Computed values

At the r2SCAN level, RbK₂Gd(AsO₄)₂ [P-3m1, No. 164] shows an effective valence band density of states (300 K) of 1.9e+20 cm^-3, a ΔE to next VB (same spin) of 0.08 eV and an energy separation between the spin-up and spin-down valence-band maxima of 0.07 eV.